First-principles data

Crystal	Case	Method	Remark	Energy of mixing from Ti2MoS6 and Nb2MoS6 as such sheets [meV/atom]
titanium niobium molybdenum sulfide TiNbMoS6	nanosheet	r2SCAN	doubtful: the cell and its end members may not have kept one structure	14.59